DFT results

Task: estimate the r2SCAN result for V15F32 [#2] (remark: the magnetic order is undecided).
Answer: net moment 0.91 μB/atom

Q: What does r2SCAN give for La2Be2O5 [#15] (remark: without LO-TO splitting)?
A: The top optical phonon is 831 cm-1.

Task: estimate the r2SCAN+U result for güggenite (Cu2MgO3).
Answer: bulk modulus 112 GPa

Task: estimate the HSE06 result for rhombohedral BiI3 [R-3].
Answer: theoretical band gap 3.08 eV
As measured, it has a band gap of 1.67 eV.